Computed values

With LAK on r2SCAN geometries, we obtain for an O atom (bonded to 2 Ga and 1 Zn; 2.01 Å from the defect) at an O vacancy (charge +2; the missing O was bonded to 1 Ga and 3 Zn; nearest metals Ga at 2.1 Å, Zn at 2.2 Å, Zn at 2.2 Å, Zn at 2.2 Å and Ga at 3.0 Å) in amorphous Ga-Zn oxide (Ga:Zn = 1:1) (remark: such values missed their lab check; a learned potential made the glass; includes a lasting rearrangement of the glass) a ¹⁷O quadrupolar coupling constant C_Q of 4.89 MHz.
Calculations on an O atom (bonded to 2 In and 1 Ga at 1.86 to 2.12 Å) (the lower in coupling of 2 such) in a-In-Ga-O (cation ratio In:Ga = 2:1) (sample 2, generated by quenching, no defect introduced) with r2SCAN with semicore states (remark: such values missed their lab check; a learned potential made the glass) yield a ¹⁷O quadrupolar coupling constant C_Q of 3.10 MHz.
With r²SCAN, we obtain for an O atom (bonded to 2 Ga and 1 Zn; 2.22 Å from the defect) at an O vacancy (charge +2; the missing O was bonded to 2 Ga and 1 Zn; nearest metals Ga at 2.1 Å, Zn at 2.4 Å, Zn at 3.1 Å, Ga at 3.2 Å and Zn at 3.5 Å) in a-InGaZnO (In:Ga:Zn = 1:1:2) (remark: such values missed their lab check; a learned potential made the glass) a ¹⁷O quadrupolar coupling constant C_Q of 5.19 MHz and a quadrupolar asymmetry of 0.86.
Calculations on an O atom (bonded to 2 In and 1 Ga at 1.89 to 2.16 Å) in low-density amorphous InGaZnO4 (5.53 g/cm³) (sample 7, generated by quenching, no defect introduced) with r²SCAN (remark: such values missed their lab check; a learned potential made the glass) yield a ¹⁷O quadrupolar coupling constant C_Q of 5.54 MHz and a quadrupolar asymmetry of 0.57.
With LAK on r2SCAN geometries, we obtain for an O atom (bonded to 1 In and 2 Ga; 3.65 Å from the defect) at an O vacancy holding one H (charge -1; as H on metal; the missing O was bonded to 1 In and 2 Ga; nearest metals Ga at 1.9 Å, In at 2.5 Å, Ga at 2.7 Å, In at 3.0 Å and In at 3.6 Å) in a-InGaZnO (In:Ga:Zn = 1:2:1) (remark: such values missed their lab check; a learned potential made the glass; metals trap two of the electrons, and in HSE06 such forms are almost never as stable as charge +1; includes a lasting rearrangement of the glass) a ¹⁷O quadrupolar coupling constant C_Q of 5.84 MHz.
With r²SCAN, we obtain for an O atom (bonded to 2 In and 1 Ga; 3.01 Å from the defect) at an O vacancy (charge 0; the missing O was bonded to 1 In and 2 Ga; nearest metals Ga at 1.6 Å, Ga at 1.7 Å, In at 2.0 Å, Ga at 3.0 Å and Ga at 3.3 Å) in a-InGaZnO (In:Ga:Zn = 1:4:1) (remark: such values missed their lab check; a learned potential made the glass) a ¹⁷O quadrupolar coupling constant C_Q of 4.33 MHz and a quadrupolar asymmetry of 0.58.
Calculations on an O atom (bonded to 1 In, 2 Ga and 1 Zn; 3.58 Å from the defect) at an O vacancy holding one H (charge +1; as H on metal; the missing O was bonded to 3 Ga and 1 Zn; nearest metals Ga at 1.8 Å, Ga at 2.2 Å, Ga at 2.3 Å, Zn at 2.3 Å and Ga at 2.9 Å) in a-InGaZnO (In:Ga:Zn = 1:3:2) with HSE06 on r2SCAN geometries (remark: such values missed their lab check; a learned potential made the glass) yield a ¹⁷O quadrupolar coupling constant C_Q of 3.00 MHz.
With LAK on r2SCAN geometries, we obtain for an O atom (bonded to 1 In and 3 Zn; 3.93 Å from the defect) at an O vacancy holding two H (charge 0; as two H on metals; the missing O was bonded to 3 In and 1 Zn; nearest metals Zn at 1.9 Å, In at 2.1 Å, In at 2.2 Å, In at 2.7 Å and Zn at 3.2 Å) in a-In-Zn-O (cation ratio In:Zn = 1:1) (remark: such values missed their lab check; a learned potential made the glass; the sign means little, as η is near 1) a ¹⁷O quadrupolar coupling constant C_Q of 2.48 MHz.
With HSE06 on r2SCAN geometries, we obtain for an O atom (bonded to 3 In; 2.57 Å from the defect) at an O vacancy holding two H (charge 0; as two H on metals; the missing O was bonded to 4 In; nearest metals In at 2.0 Å, In at 2.2 Å, In at 2.3 Å, In at 2.6 Å and In at 3.7 Å) in In2O3 with an amorphous structure (remark: such values missed their lab check; a learned potential made the glass) a ¹⁷O quadrupolar coupling constant C_Q of 4.74 MHz.
Calculations on an O atom (bonded to 1 In and 2 Ga; 3.22 Å from the defect) (the higher in coupling of 2 such) at an O vacancy holding one H (charge +1; as H on metal; the missing O was bonded to 1 In and 2 Ga; nearest metals Ga at 1.9 Å, Ga at 2.0 Å, In at 2.3 Å, In at 3.3 Å and Ga at 3.5 Å) in a-In-Ga-O (cation ratio In:Ga = 1:2) with HSE06 on r2SCAN geometries (remark: such values missed their lab check; a learned potential made the glass) yield a ¹⁷O quadrupolar coupling constant C_Q of 4.74 MHz.
With HSE06 on r2SCAN geometries, we obtain for an O atom (bonded to 2 In and 1 Ga; 3.39 Å from the defect) at interstitial H (charge -1; as a hydroxyl; nearest metals Ga at 2.7 Å, Zn at 2.7 Å, In at 2.9 Å, In at 2.9 Å and In at 3.1 Å) in a-InGaZnO (In:Ga:Zn = 2:2:1) (remark: such values missed their lab check; a learned potential made the glass; metals trap two of the electrons, and in HSE06 such forms are almost never as stable as charge +1) a ¹⁷O quadrupolar coupling constant C_Q of 6.20 MHz.
Calculations on an O atom (bonded to 2 In and 1 Ga at 1.95 to 2.07 Å) in a-In-Ga-O (cation ratio In:Ga = 1:1) (sample 1, generated by quenching, no defect introduced) with HSE06 on r2SCAN geometries (remark: such values missed their lab check; a learned potential made the glass) yield a ¹⁷O quadrupolar coupling constant C_Q of 5.88 MHz.
With LAK on r2SCAN geometries, we obtain for an O atom (bonded to 3 In and 1 Zn; 2.97 Å from the defect) at interstitial H (charge -1; as a hydroxyl; nearest metals Zn at 2.3 Å, Zn at 2.5 Å, Zn at 2.7 Å, In at 2.7 Å and In at 2.8 Å) in a-InGaZnO (In:Ga:Zn = 4:2:3) (remark: such values missed their lab check; a learned potential made the glass; it may ionize in a larger cell; metals trap two of the electrons, and in HSE06 such forms are almost never as stable as charge +1) a ¹⁷O quadrupolar coupling constant C_Q of 1.37 MHz.
Calculations on an O atom (bonded to 2 In and 2 Zn; 3.06 Å from the defect) at interstitial H (charge -1; as a hydroxyl; nearest metals Zn at 2.5 Å, In at 2.6 Å, In at 2.6 Å, Ga at 2.7 Å and Zn at 2.9 Å) in a-InGaZnO (In:Ga:Zn = 5:1:6) with LAK on r2SCAN geometries (remark: such values missed their lab check; a learned potential made the glass; it may ionize in a larger cell; metals trap two of the electrons, and in HSE06 such forms are almost never as stable as charge +1) yield a ¹⁷O quadrupolar coupling constant C_Q of 3.72 MHz.
With r²SCAN, we obtain for an O atom (bonded to 4 Zn at 1.90 to 2.02 Å) in amorphous In-Zn oxide (In:Zn = 1:5) (defect-free, quenched sample 2) (remark: such values missed their lab check; a learned potential made the glass) a ¹⁷O quadrupolar coupling constant C_Q of 2.21 MHz and a quadrupolar asymmetry of 0.42.
Calculations on an O atom (bonded to 3 In and 1 Zn at 1.98 to 2.15 Å) in a-In-Zn-O (cation ratio In:Zn = 1:2) (sample 1, generated by quenching, no defect introduced) with r2SCAN with semicore states (remark: such values missed their lab check; a learned potential made the glass) yield a ¹⁷O quadrupolar coupling constant C_Q of 1.67 MHz.
With LAK on r2SCAN geometries, we obtain for an O atom (bonded to 4 In; 3.45 Å from the defect) at an O vacancy (charge 0; the missing O was bonded to 2 In and 2 Ga; nearest metals Ga at 1.8 Å, In at 1.9 Å, Ga at 2.2 Å, In at 2.7 Å and Ga at 3.3 Å) in a-In-Ga-O (cation ratio In:Ga = 3:1) (remark: such values missed their lab check; a learned potential made the glass; it may ionize in a larger cell) a ¹⁷O quadrupolar coupling constant C_Q of -1.81 MHz.
Calculations on an O atom (bonded to 2 In and 1 Ga; 3.26 Å from the defect) at interstitial H (charge -1; as a hydroxyl; nearest metals In at 2.4 Å, Zn at 2.6 Å, In at 2.8 Å, In at 2.8 Å and In at 3.1 Å) in a-InGaZnO (In:Ga:Zn = 4:1:1) with r²SCAN (remark: such values missed their lab check; a learned potential made the glass; metals trap two of the electrons, and in HSE06 such forms are almost never as stable as charge +1; includes a lasting rearrangement of the glass; the sign means little, as η is near 1) yield a ¹⁷O quadrupolar coupling constant C_Q of 4.87 MHz and a quadrupolar asymmetry of 0.90.
Calculations on an O atom (bonded to 3 In; 2.63 Å from the defect) at interstitial H (charge -1; as H on metal; nearest metals In at 1.9 Å, In at 1.9 Å, In at 2.4 Å, Zn at 2.7 Å and In at 3.0 Å) in a-InGaZnO (In:Ga:Zn = 10:1:1) with HSE06 on r2SCAN geometries (remark: such values missed their lab check; a learned potential made the glass; usually not the lowest form at this charge) yield a ¹⁷O quadrupolar coupling constant C_Q of 4.75 MHz.
Calculations on an O atom (bonded to 1 In and 3 Zn; 3.86 Å from the defect) at interstitial H (charge +1; as a hydroxyl; nearest metals Zn at 2.4 Å, In at 2.5 Å, In at 2.7 Å, Ga at 3.0 Å and In at 3.0 Å) in a-InGaZnO (In:Ga:Zn = 3:1:2) with LAK on r2SCAN geometries (remark: such values missed their lab check; a learned potential made the glass; the sign means little, as η is near 1) yield a ¹⁷O quadrupolar coupling constant C_Q of -2.44 MHz.
Calculations on an O atom (bonded to 2 In and 2 Zn at 1.97 to 2.24 Å) in a-In-Zn-O (cation ratio In:Zn = 1:3) (sample 4, generated by quenching, no defect introduced) with r²SCAN (remark: such values missed their lab check; a learned potential made the glass) yield a ¹⁷O quadrupolar coupling constant C_Q of -2.25 MHz and a quadrupolar asymmetry of 0.48.
Calculations on an O atom (bonded to 1 In, 1 Ga and 1 Zn; 2.96 Å from the defect) at interstitial H (charge -1; as a hydroxyl; nearest metals Ga at 2.3 Å, Zn at 2.4 Å, Zn at 2.5 Å, Zn at 2.6 Å and Zn at 2.6 Å) in a-InGaZnO (In:Ga:Zn = 1:3:6) with LAK on r2SCAN geometries (remark: such values missed their lab check; a learned potential made the glass; metals trap two of the electrons, and in HSE06 such forms are almost never as stable as charge +1; includes a lasting rearrangement of the glass) yield a ¹⁷O quadrupolar coupling constant C_Q of 6.28 MHz.
Calculations on an O atom (bonded to 3 Ga; 2.98 Å from the defect) at an O vacancy (charge 0; the missing O was bonded to 4 Ga; nearest metals Ga at 1.5 Å, Ga at 1.8 Å, Ga at 2.3 Å, Ga at 2.3 Å and Ga at 3.4 Å) in Ga2O3 with an amorphous structure with LAK on r2SCAN geometries (remark: such values missed their lab check; a learned potential made the glass) yield a ¹⁷O quadrupolar coupling constant C_Q of 5.04 MHz.